PBE (216 sites) and PyCCE gives the negatively charged NV center in diamond at a strain of (0%, 0%, +1%) and a ¹³C abundance of 3.5% an isotropic hyperfine coupling of ¹³C at C1 of 119 MHz, a nuclear memory count per defect centre of 1.24, an effective transverse relaxation time T_2* of 0.447 µs and a transverse relaxation time T_2 of 0.290 ms.